Calculated properties

r2SCAN run on germanium (Ge) (Fd-3m), ordered alloy with Si substituting for 1 of 16 Ge atoms, cell formula Ge15Si, SG R3m, charge 0, tensile axis [111], other σij = 0 finished: lateral strain in the [1-10] direction at 15% elongation = -1.2 %, lateral strain in the [1-10] direction at 17.5% elongation = -1.4 %, lateral strain in the [1-10] direction at 20% elongation = -1.5 %
r2SCAN run on rhodium monosilicide (RhSi) (Pnma), vacancy-mediated hafnium diffusion, Rh-site species + V_Rh pair, cell setting with b < a < c (remark: not checked against measurements; an upper bound; activation energies built on it missed their lab check) finished: Em along [010] = 2.94 eV, upper bound on the migration barrier within the (001) plane = 3.13 eV, upper limit on the migration energy for diffusion in all three dimensions = 3.67 eV, E_saddle,max (solute hops) − E_min (solute–vacancy pair) = 1.88 eV
HSE06 run on C (Fd-3m), Co on C's site, charge -1, spin 1, about C3v symmetry, nucleus: C with 4 C at 1.52 to 1.56 Å, 2.49 Å from the atom with the most spin, mean of 3 alike finished: carbon-13 contact hyperfine coupling = -4.77 MHz, dipolar part of the ¹³C hyperfine interaction, (A∥ − A_iso)/2 = 0.72 MHz, Voronoi spin population of the atom = -0.004 electrons, s-orbital spin population in the atom's PAW sphere = -0.001 electrons, net p-electron spin within the atom's projector augmented-wave sphere = -0.006 electrons
r²SCAN molecular dynamics run on boron nitride (BN), primary B recoil, hexagonal BN structure, bonded to 3 N, 192-atom cell at 0 K, at r2SCAN+rVV10's lattice, kicked about 3° off [10-10], 59° from pointing at a bonded neighbour, on a line that passes 0.1 Å from the N atom 2.9 Å ahead finished: peak kinetic energy of the most energetic secondary recoil for a primary recoil of 35.7 eV = 9.8 eV, peak kinetic energy of the most energetic secondary recoil for a primary recoil of 42.8 eV = 14.7 eV, peak kinetic energy of the most energetic secondary recoil for a primary recoil of 51.4 eV = 20.3 eV, peak kinetic energy of the most energetic secondary recoil for a primary recoil of 61.6 eV = 28.3 eV, peak kinetic energy of the most energetic secondary recoil for a primary recoil of 67.5 eV = 32.8 eV, peak kinetic energy of the most energetic secondary recoil for a primary recoil of 74 eV = 37.4 eV
r²SCAN+rVV10 run on short-circuited metal-ferroelectric-metal capacitor with (001)-oriented Pca21 HfO2 and RuAl(110) electrodes, 8 cation planes thick, CsCl-type RuAl strained to fit the film, abrupt single-domain model, polarization counted from cubic fluorite, polarized from bottom to top, with one O moved from the film's outermost layer into the electrode at the bottom interface, one per 79 Å², neutral cell, planes counted from the interface that the polarization points away from (remark: not checked against measurements) finished: local density of states at the Fermi energy in cation plane 7 = 0.0061 per eV per cation, local density of states at the Fermi energy in cation plane 8 = 0.13 per eV per cation
PBEsol on r²SCAN geometries run on vanadium mononitride (VN) (P-6m2), vacancy-mediated germanium diffusion, on the V sublattice, in a pair with one V vacancy (remark: the same calculation in r2SCAN missed its lab check; a structure wasn't relaxed in its final electronic state) finished: extrinsic diffusion activation energy (fixed vacancy concentration) = 2.39 eV
transition-state theory on r²SCAN+rVV10 run on amorphous phase of GeSe, reaction Ge-Ge + HF → Ge-F + H-Ge of one molecule with one Ge-Ge bond, one typical site, d(Ge–Ge) = 2.5 Å, attacked Ge bound to 2 Se + 2 Ge, leaving Ge to 2 Se + 2 Ge, ∠(attacked–leaving–neighbor) = 92°, 99°, 144° (remark: not checked against measurements; a learned potential made the glass; may be several orders of magnitude too high; no tunnelling or back reaction) finished: log10 of the first-order rate constant in s⁻¹ at 25 °C for a molecule adjacent to the bond = -20.4, common logarithm of the rate per bond in s⁻¹ at sorption equilibrium with 1 bar of gas at 25 °C = -20.4
r²SCAN+rVV10 run on threefold-coordinated Si atom bonded to two Si and one O, close to the Al2O3/Si(001) interface, 0.6 Å into the Si from interface 2, the lower (001) face of Si against Al2O3, total charge 0, reaction: Si-F + H2O → Si-OH + HF (remark: one path at one site in one model; an end point may not be fully relaxed; not checked against measurements) finished: forward activation energy = 1.94 eV
r²SCAN+rVV10 run on individual Nb atom on the (100) surface of Ta finished: nearest-neighbor Ta distance at the lowest-energy site = 2.64 Å, vertical distance above the outermost atom of the clean surface, at the minimum-energy site = 1.51 Å, Bader charge at the preferred adsorption site = -0.30 e, adatom local spin magnetic moment, magnitude, by Hirshfeld analysis at the energetically most favourable site = 0.00 μB
harmonic transition-state theory on RPBE//rev-vdW-DF2 run on SiHCl3* → SiHCl2* + Cl* on Co/Si-terminated CoSi(100) with 8.5 Cl/nm² preadsorbed, periodic surface cell of 1.17 square nanometres (remark: the surface itself rearranges; the layer rearranges into a higher form than its reference, and a lower one may exist; the saddle has no imaginary mode on a rigid slab) finished: log10(k_rev/s⁻¹) at 300 °C, per site at unit coverages = 5.9
G0W0@ωB97X-D3(BJ)//ωB97X-D3(BJ) run on gaseous Htriaz, name: 1,3-diisopropyltriazene finished: binding energy of the occupied level numbered 1 from the HOMO, degenerate sets counted once = 8.9 eV, binding energy of the occupied level numbered 2 from the HOMO, degenerate sets counted once = 11.7 eV, binding energy of the occupied level numbered 3 from the HOMO, degenerate sets counted once = 12.0 eV, binding energy of the occupied level numbered 4 from the HOMO, degenerate sets counted once = 12.5 eV, binding energy of the occupied level numbered 5 from the HOMO, degenerate sets counted once = 12.9 eV, binding energy of the occupied level numbered 6 from the HOMO, degenerate sets counted once = 13.5 eV
ωB97M-V/SMD//B3LYP-D4 run on second transition state in the aqueous cleavage of the Si-O bond of Si(CH3)2-O in the ring Si(CH3)2O(SiH2O)3 (a cluster model of a low-k organosilicate) by HF, 3 further explicit waters, etchant at 1 mol/L, associative path; at this point: Si-O breaks and 2 H transfers finished: Wiberg bond index of the Si–O bond to the leaving group = 0.40, intrinsic atomic orbital (IAO) charge on the Si center = 1.69 e, q_IAO(leaving O) = -1.00 e
RPBE//r²SCAN+rVV10 run on LaF3 (0001) surface, reaction La(CF3COO)3* → La vacancy + La(CF3COO)3(g) at a top La atom (originally bonded to 9 F), in-plane supercell area: 1.33 nm2 (remark: not checked against measurements) finished: energy to desorb the etch product = 1.78 eV
r²SCAN+rVV10 run on MoO2Cl2 adsorbed on bare Si(111), with adatoms and rest atoms (2×2), coverage 0.65 per nm², intact (remark: this method missed its lab check; not fully relaxed; at best metastable, as a reacted form is lower in r2SCAN+rVV10) finished: binding energy to the surface (negative if bound) = -2.96 eV
HSE06 (partly with r²SCAN force constants) + T-matrix run on IGZO (ZnInGaO4) (R3m), gallium-site tin (SnGa), ordered structure, +1 charge state (remark: not checked against measurements; the defect's scattering is probably a little low; a charged defect's resonance can depend on the cell's size; the real, disordered material conducts heat much less well) finished: lowest resonant phonon-scattering frequency, sharp or broad, from the scattering phase shifts = 4.1 THz
RPBE//rev-vdW-DF2 run on reaction AlI3* → AlI2* + I* on Al-terminated γ-TiAl(110) precovered with 17.5 F per nm², periodic surface cell of 1.37 square nanometres (remark: the layer has a lower arrangement that the search missed; the surface itself rearranges; the layer rearranges into a lower form than its reference; the search may have missed a lower arrangement of the layer; may include a further rebuilding of the surface; the path may rise further; any barrier to entering the layer is left out; only an estimate, as no saddle converged) finished: transition-state energy referenced to the vapour-phase reactant = 0.21 eV
DD-PBE0 on HSE06 geometries run on monoclinic HfO2 (P21/c), Ba on Hf's site next to Sn on Hf's site, charge -1, spin 1/2, about C1 symmetry, nucleus: Sn with 6 O at 1.99 to 2.15 Å, part of the defect, 2.91 Å from the atom with the most spin (remark: the isotropic part lacks core polarization) finished: Fermi contact term of the ¹¹⁹Sn hyperfine interaction = 106 MHz, A_dip(¹¹⁹Sn) (A∥ = A_iso + 2A_dip) = 4.31 MHz
r²SCAN with semicore states run on In-Zn-O in the amorphous phase (In:Zn at. ratio 1:1), In atom (bonded to 6 O at 2.12 to 2.30 Å), quenched sample no. 6, free of defects (remark: such values missed their lab check, which had only other elements; a learned potential made the glass) finished: ¹¹⁵In C_Q = -177 MHz
HISS run on 4H-carborundum, gallium–hydrogen complex (Ga(Si)–H(i)), Si(k) site, total magnetization 1 μ_B (q = -1) and 0 μ_B (q = -2) (remark: one charge is never the lowest (negative U); the pair isn't bound at some charges; such values missed their lab check) finished: Franck–Condon relaxation energy in charge state -1 after a vertical transition from charge state -2 = 0.78 eV, Huang-Rhys parameter for charge state -1, from the relaxed geometry of charge state -2 = 11, energy of the effective phonon mode at charge -1, 1D configuration coordinate for the -1/-2 transition = 66 meV, Franck–Condon relaxation energy in charge state -2 after a vertical transition from charge state -1 = 0.92 eV, Huang-Rhys parameter for charge state -2, from the relaxed geometry of charge state -1 = 12, energy of the effective phonon mode at charge -2, 1D configuration coordinate for the -1/-2 transition = 76 meV
r²SCAN+rVV10 run on α-cristobalite SiO2(101) with 4.9 single silanols per nm², reaction La-O-H* + Zr(NMe2)4 → La-O-Zr(NMe2)3* + HNMe2 (next cycle's ligand exchange; following O-H* + LaCp3 → O-La(C5H5)2* + CpH and then O-La(C5H5)2* + H2O → O-La(C5H5)(OH)* + CpH and then O-La(C5H5)(OH)* + H2O → O-La(OH)2* + CpH; the grafted La is bonded to two O and two OH of the surface), 1.63 nm² cell (remark: not checked against measurements; the starting surface has a lower form) finished: final-state energy with the by-product desorbed, referenced to the isolated reactants = -1.85 eV, relative energy of the adsorbed product state before desorption (separated reactants = 0) = -2.97 eV, energy change on desorption of the product molecule (adsorbed → gas) = 1.12 eV
r²SCAN+rVV10 on r²SCAN geometries run on borosilicate glass with four B for every 15 Si, containing one interstitial Ir atom, q = +2, midgap Fermi level, mean over the most stable site in each supercell (remark: not checked against measurements; the glass is a bond-switching model) finished: solution energy with bulk iridium as the reference state = 7.92 eV, solution energy referenced to the isolated Ir atom = 0.34 eV
rev-vdW-DF2//r²SCAN+rVV10 run on hydroxylated rutile SnO2 (110) surface (4.7 terminal OH/nm², 4.7 bridging OH/nm²) after Br substitution of 4.7 OH/nm², reaction OH(surface) + 1/2 Br2(g) → Br(surface) + 1/2 O2(g) + 1/2 H2(g), in-plane supercell area: 1.29 nm2 (remark: not checked against measurements; sensitive to the slab's thickness) finished: mean reaction energy between zero coverage and this coverage = 1.71 eV
r²SCAN+rVV10 run on Sn 3-atom cluster supported on TiN(111) with a complete O layer occupying the next layer of N sites, minimum-energy piled-up or vertical arrangement (remark: an idealized termination) finished: minimum Sn–Sn distance within the cluster = 2.72 Å, shortest distance to a surface O atom = 2.18 Å, net atomic charge summed over the cluster, Bader method = 1.46 e, Hirshfeld-partitioned net spin moment on the supported cluster = 0.0 μB, E_adh (vs. isolated cluster at its as-adsorbed geometry, positive if bound) = 1.60 eV
harmonic transition-state theory on optB88-vdW//rev-vdW-DF2 run on reaction Al(CH3CH(CH2)CH3)(hfac)* → Al(CH3CH(CH2)CH3)* + hfac* on Al/Cu-terminated η2-CuAl(001) (axes b < c < a), hfac: hexafluoroacetylacetonate (remark: the same calculation in rev-vdW-DF2 missed its lab check on barriers; a lower path, on which other bonds change too, may exist; further bonds break past the saddle) finished: log10 of the rate constant of the forward reaction in s⁻¹ at 200 °C = -5.2, log10 of the rate constant of the forward reaction in s⁻¹ at 300 °C = -1.8, log10 of the rate constant of the forward reaction in s⁻¹ at 400 °C = 0.6, log10(k_rev/s⁻¹) at 300 °C, per site at unit coverages = 7.8
rev-vdW-DF2 run on clean Pd(111) single-crystal surface, ordered monolayer of the phosphonic acid C6H7O3P (R-PO(OH)2 → RPO3H* + ½ H2, R = phenyl), 2-molecule cell, 3.81 molecules/nm² (remark: this kind of calculation missed its lab check; r2SCAN+rVV10's magnetism here may be an artefact; such tilts were far too large) finished: avg. tail tilt vs. surface normal = 33 °
BEEF-vdW on rev-vdW-DF2 geometries run on clean RuO2(110), ordered monolayer of the sulfonic acid C12H26O3S (R-SO3H → RSO3* + H*, R = dodecyl, H* on a surface anion), 1-molecule cell, 2.55 molecules/nm² (remark: not checked against measurements; r2SCAN+rVV10's magnetism here may be an artefact) finished: work function of the surface without the monolayer = 5.78 eV
r2SCAN run on Ga-Zn-O in the amorphous phase (Ga:Zn at. ratio 1:1), O atom (bonded to 1 Ga and 3 Zn; to 4 Zn without the defect; 3.56 Å from the defect) at an O vacancy (charge +2; the missing O was bonded to 1 Ga and 2 Zn; nearest metals Zn at 1.9 Å, Ga at 2.4 Å, Zn at 2.4 Å, Ga at 2.7 Å and Zn at 2.8 Å) (remark: such values missed their lab check; a learned potential made the glass) finished: oxygen-17 quadrupolar coupling C_Q = 3.36 MHz, quadrupole asymmetry parameter η = 0.55
r2SCAN run on amorphous phase of In-Ga-Zn-O with 2:3:1 cation stoichiometry, O atom (bonded to 2 In, 1 Ga and 1 Zn; 2.98 Å from the defect) at interstitial H (charge -1; as H on metal; nearest metals Ga at 1.7 Å, In at 2.2 Å, Ga at 2.8 Å, Zn at 2.9 Å and In at 3.0 Å) (remark: such values missed their lab check; a learned potential made the glass; usually not the lowest form at this charge; includes a lasting rearrangement of the glass) finished: oxygen-17 quadrupolar coupling C_Q = -1.32 MHz, quadrupole asymmetry parameter η = 0.74
harmonic transition-state theory on r²SCAN+rVV10//rev-vdW-DF2 run on the reaction HCHO* → HCO* + H* on Rh(111) precovered with 1.9 (EtCp) per nm², 1.57 nm² cell (remark: the same calculation in rev-vdW-DF2 missed its lab check on clean surfaces' barriers; any barrier to entering the layer is left out; the slab's lower magnetic state isn't used) finished: log10(sr) at 300 °C, with sr the reactive sticking coefficient without blocking by the layer = 0.0
HISS run on interstitial H near the interface between nitrided SiO2 and the polar faces of 4H-SiC, 4.7 Å into the 4H-SiC from interface 2, the C face, (000-1), of 4H-SiC against nitrided SiO2, bonded to 1 C at charge +1, bonded to 4 Si at charge -1 (remark: one site in one model; its depth differs with its charge; the same calculation in HSE06 missed its lab check) finished: +1/-1 trap level above the valence band edge of 4H-SiC = 2.15 eV
r²SCAN+rVV10 run on initially bare InP(110), after adsorbing 4.1 N per nm², 1.47 nm² cell (remark: a rebuilt layer, which a real surface needn't reach) finished: back bonds broken per computational cell = 10
transition-state theory with Eckart tunneling on PW6B95-D3(BJ)//ωB97X-D3(BJ) (ωB97X-V for some structures) run on gas-phase ligand-exchange reaction MoF6 + In(CH3)3 → Mo(CH3)F5 + In(CH3)2F (remark: not checked against measurements; the pair may be trapped as a complex) finished: log10 of the high-pressure-limit rate constant (cm³ molecule⁻¹ s⁻¹) at 100 °C = -18.8, log10 of the high-pressure-limit rate constant (cm³ molecule⁻¹ s⁻¹) at 200 °C = -18.1, log10 of the high-pressure-limit rate constant (cm³ molecule⁻¹ s⁻¹) at 300 °C = -17.6, log10 of the high-pressure-limit rate constant (cm³ molecule⁻¹ s⁻¹) at 400 °C = -17.2